DFT results

HSE06 + transition-state theory with a kT/h prefactor run on SiO2 on Si(001) (model 3), Si dangling bond (backed by three Si, a model of the Pb1 centre) near the interface, 1.0 Å into the Si from interface 1, total charge 0, reaction: Si• + H2 → Si-H + H (remark: one path at one site in one model; this method missed its lab check) finished: log10 of the zero-point-energy-corrected forward reaction frequency in Hz (s⁻¹) at 125 °C = -0.9, log10 of the zero-point-energy-corrected forward reaction frequency in Hz (s⁻¹) at 400 °C = 5.0, zero-point-corrected log10 of the reverse reaction rate in s⁻¹ at 125 °C = 10.9, zero-point-corrected log10 of the reverse reaction rate in s⁻¹ at 400 °C = 12.0
r²SCAN-D4/SMD//B3LYP-D4 run on formation of GeH4 and GeHF(OH)2 from HF and GeH(OH)2(GeH3) in aqueous solution, 1 M in pure H2O, no dissociation, no explicit solvent waters (remark: checked against only a few measurements; the continuum hydrates HF too weakly) finished: Gibbs free energy of reaction at 25 °C = -51.2 kJ/mol
transition-state theory on rev-vdW-DF2//r²SCAN+rVV10 run on W(110) (clean surface), reaction MoCl5 → MoCl4* + Cl* at a full inhibitor layer of pyridine (bound by pyridine → C5H4N* + ½ H2; 4.7 per nm²), 1.48 nm² supercell, gas pressure 10 Pa (remark: not checked against measurements; each molecule is taken to wait as the bound ion; from a constrained structure, not a true saddle; the inhibitors move aside, over an unknown barrier; the top may be a constrained point on the way into the layer; with estimated vibrations) finished: log10 of the backward rate constant (s⁻¹) at 400 °C = 9.1
r2SCAN run on F interstitial in amorphous Ga-Zn-O (Ga:Zn = 1:5), site of a threefold-coordinated fluoride anion at charge -1, F bound to Ga at 1.99 Å and Zn at 2.05 and 2.27 Å, E_F at the bottom of the conduction band, with respect to ½F2 (remark: a learned potential made the glass; not checked against measurements; one site in one model) finished: energy of formation for charge state -1 = -3.49 eV
RPBE ΔSCF on r²SCAN+rVV10 geometries run on clean RuAl(110), surface Ru atom (bonded to 6 Al and 4 Ru, and to O and C of the adsorbate; 0.1 Å above the adsorbate-free surface's top heavy atom; one of 4 alike) beside intact adsorbed Cr(CO)6, adsorbate coverage of 1.00 per nm² (remark: its lab check passed, but had no case like this; its calibration, in a metal, may not carry over; at best metastable, as a reacted form is lower) finished: Ru 3d5/2 core-electron binding energy (CEBE) from E_F on a scale anchored to one measured line = 279.01 eV
r2SCAN run on low-density a-InGaZnO4 (ρ = 5.24 g/cm³), O atom (bonded to 2 Ga and 2 Zn at 1.82 to 2.20 Å), defect-free, melt-quenched sample 8 (remark: such values missed their lab check; a learned potential made the glass) finished: ¹⁷O C_Q = -2.84 MHz, η (EFG) = 0.88
HSE06-D3//r²SCAN+rVV10 run on TiCl4/H/Si0.5Ge0.5(100)-(2×1) with 1 ML H, i.e. one H per surface dimer atom, molecular adsorbate, areal density 0.82 nm⁻² (remark: not checked against measurements; one random arrangement of the alloy) finished: electronic adsorption energy ΔE_ads, exothermic negative = -0.61 eV
rev-vdW-DF2 run on Ru(0001) with adsorbed NH3 (remark: this method missed its lab check) finished: adsorbate binding energy (negative = attractive) = -1.19 eV